cubic Mo₃Ru in No. 223 by PBEsol → electronic density of states near the Fermi level (within about 0.2 eV) 1.138 states/eV per atom
orthorhombic Hf₂N₄VZr in No. 47 by LDA → net magnetization 0.1 μB/atom
cubic AgV₃ in No. 223 by r2SCAN (remark: doubtful) → lowest Γ-point phonon frequency excluding acoustic modes (imaginary reported as negative) 112.0 cm⁻¹
cubic AsRhS in No. 198 by PBEsol → lowest Γ-point phonon frequency excluding acoustic modes (imaginary reported as negative) 142.1 cm⁻¹, mean clamped-ion dielectric constant 18.83, direction-averaged n(0) 4.339, birefringence (ne − no) 0.000
cubic AsNb₃ in No. 223 by r2SCAN → E_form -0.4 eV per atom
MgSc2SiO6 in R-3 by PBEsol → lowest Γ-point phonon frequency excluding acoustic modes (imaginary reported as negative) 218.9 cm⁻¹, mean clamped-ion dielectric constant 4.262, average κL at 300 K 10.47 W m⁻¹ K⁻¹, κ_lat ⊥ c at 300 K 11.11 W m⁻¹ K⁻¹, lattice thermal conductivity parallel to c (300 K) 9.209 W m⁻¹ K⁻¹, κl,avg (300 K, no isotope scattering) 10.51 W m⁻¹ K⁻¹
hexagonal CGe₃ in No. 186 by PET-MAD-S 1.6 (machine-learned potential) → bulk modulus K 95 GPa
rhombohedral Se₃Ti₂ in No. 167, under biaxial strain of -0.5% in the (0001) plane by GFN1-xTB (tight binding) → average volume per atom 20 Å^3/atom